crystal	case	functional	remark	result
reaction cyclo[CCHCHCHCHCH]* → cyclo[CCCHCHCHCH]* + H* on Si-terminated TiSi(210) (axes b < c < a)	-	rev-vdW-DF2	this method missed its lab check	activation barrier from the adsorbed reactant 0.97 eV
acac-release step SiH2OC(CH3)(CHC(CH3)(O))* ⟶ acac* + SiH2* at the Mo(110) surface	acac: acetylacetonate	RPBE//rev-vdW-DF2	-	activation barrier from the adsorbed reactant 0.03 eV
decomposition of adsorbed MoO2(NH3)Cl to adsorbed MoO2Cl and NH3 over the Mo/N-terminated (001) surface of β-Mo2N	-	RPBE//rev-vdW-DF2	DFT didn't follow the whole path	activation barrier from the adsorbed reactant 0.25 eV
the reaction SiBr3N(CH3)2* → N(CH3)2* + SiBr3* on Si-terminated C49-TiSi2(021) (axes a < c < b)	-	r2SCAN+rVV10//rev-vdW-DF2	the same calculation in rev-vdW-DF2 missed its lab check; only an estimate, as no saddle converged	activation barrier from the adsorbed reactant 1.49 eV; energy of the transition state relative to the gas-phase reactant 0.73 eV
loss of one H atom from adsorbed CH3N(CH3)CH2C(CH2)O to the Cu(111) surface, leaving CH3N(CH2)CH2C(CH2)O* and H*	-	optB88-vdW//rev-vdW-DF2	the same calculation in rev-vdW-DF2 missed its lab check	activation barrier from the adsorbed reactant 1.27 eV
reaction Ir(hfac)(CO)* → Ir(hfac)* + CO* on Ir(211)	hfac: hexafluoroacetylacetonate	r2SCAN+rVV10//rev-vdW-DF2	the same calculation in rev-vdW-DF2 missed its lab check	activation barrier from the adsorbed reactant 0.27 eV
the reaction Mo(OH)* → MoO* + H* on Mo/Si-terminated tetragonal MoSi2(110)	-	optB88-vdW//rev-vdW-DF2	the same calculation in rev-vdW-DF2 missed its lab check	activation barrier from the adsorbed reactant 1.24 eV
loss of one H atom from adsorbed CH3CCHC to the Co(0001) surface, leaving CH2CCHC* and H*	-	optB88-vdW//rev-vdW-DF2	the same calculation in rev-vdW-DF2 missed its lab check	activation barrier from the adsorbed reactant 0.52 eV